DFT results

formula  symmetry  case  theory  remark  result
EuPd3  -  (111)-oriented film, approximately 7 Å thick, with Sc on the outermost Eu sites  DFT (r2SCAN)  -  density of states N(E) averaged over approximately E_F ± 0.2 eV 0.959 states/eV per atom; spin polarisation near the Fermi level 54.23 %; highest spin moment of any atom 6.497 μB
YGa3Al2  P-3m1  (10-10) surface, 3.9 Å film  DFT (PBEsol)  -  vacuum work function 4.4 eV
Na3Ba3AsSb2 (10-10)  P-62m, #189  7.2 Å thick film  hybrid DFT (HSE06)  -  mean distance to the closest neighbouring atom 3.233 Å; slab thickness between the outermost nuclei 5.787 Å; shortest nearest-neighbor distance 3.119 Å
Cd3Zn3Se2Te4  Pm, #6  Cl_Se (next to 4 Cd), substituted fraction x = 1/4  hybrid DFT (HSE06)  -  theoretical maximum gap around the Fermi energy 1.382 eV; theoretical highest occupied to lowest unoccupied eigenvalue gap 0.000 eV
Sc2Ir3Ga  P-3m1  (10-10) surface, 11.5 Å film  DFT (PBEsol)  -  theoretical band gap E_g 0.0 eV
TiTaC  R3m, #160  -  DFT-LDA  -  density of states N(E) averaged over approximately E_F ± 0.4 eV 0.673 states/eV per atom
MgLaAu2Zn2 (11-20)  P-3m1, #164  4.5 Å thick film  vdW-DF3-opt1  -  vacuum work function 4.1 eV
Al6PAsSb4  P1  Sn substituting for Al (site 6 of 6), 1 in 24  hybrid DFT (HSE06)  doubtful  ΔE_sub 1.7 eV
HfTiSi (010)  Pnma, #62  3.6 Å thick film  DFT (r2SCAN)  -  vacuum work function 3.5 eV
zinc blende MgSe  -  -  AFQMC  -  mean atomic volume 26 A^3/atom
B2PSb  R3m  (11-20) surface, 10.4 Å film  HLE16  -  ionisation energy 5.9 eV
TaPt8 (110)  I4/mmm, #139  5.9 Å thick film  DFT (r2SCAN)  -  density of states N(E) averaged over approximately E_F ± 0.2 eV 0.875 states/eV per atom
In6AlSb7  Imm2, #44  v_In^0 (site 3 of 3), vs. pure elements, 28 atoms/cell  r2SCAN+SOC  doubtful: it includes the strain energy of another functional's geometry  E_f 2.8 eV
BeZn3S4  P-43m, #215  -  PET-MAD-S 1.6 (machine-learned potential)  -  VRH shear modulus G 42.38 GPa; polycrystalline Young's modulus (Hill) 107.9 GPa; C11 115.3 GPa; C12 61.08 GPa; C44 57.15 GPa; highest phonon frequency at q = 0 for the cell used in the calculation 509.6 cm-1
Ga5PAs2Sb2 (100)  I-4m2, #119  6.2 Å thick film  hybrid DFT (HSE06)  -  electron affinity (EA) 4.6 eV
ilmenite-type ZnSnO3  R-3, #148  Sc_Sn, 12.5% Sc-doped  r2SCAN+rVV10  -  total magnetic moment per cell 1 μB; highest spin moment of any atom 0.105 μB
Cr5Al  Cmmm, #65  Si_Al, substituted fraction x = 1/4  DFT (PBEsol)  doubtful: the moment doesn't fit the electron count, so bands are partly filled on this k-mesh  density of states N(E) averaged over approximately E_F ± 0.4 eV 0.638 states/eV per atom; spin polarisation near the Fermi level 3.94 %; total magnetic moment per cell 9.56 μB; highest spin moment of any atom 1.425 μB
ZrAgZn2  Fm-3m, #225  Al_Zn, substituted fraction x = 1/16  hybrid DFT (HSE06)  -  density of states N(E) averaged over approximately E_F ± 0.4 eV 0.362 states/eV per atom
Cd3MnS2Se2  C2/m, #12  -  hybrid DFT (HSE06)  -  net magnetization 0.6 μ_B/atom
Y2Zn6Ge3 (10-10)  P-62m, #189  12.9 Å thick film  SG4  doubtful: it includes the strain energy of another functional's geometry  E_surf 1.2 J/m²
ZnAl3  P4/mmm  -  DFT (r2SCAN)  -  mean atomic volume 16 A^3/atom
TaV3Te8  R-3m, #166  atomically thin sheet, 2L  rev-vdW-DF2  -  density of states N(E) averaged over approximately E_F ± 0.2 eV 0.397 states/eV per atom; spin polarisation near the Fermi level -7.68 %; highest spin moment of any atom 1.278 μB
HfZr4NbN6  P3m1, #156  v_Zr^0 (site 3 of 4), vs. pure elements, 36 atoms/cell  DFT (r2SCAN)  -  E_f 2.0 eV
hexagonal TaB2  -  W_Ta, substituted fraction x = 1/8  MACE-MPA-0 (machine-learned potential)  -  ΔE_sub 1.8 eV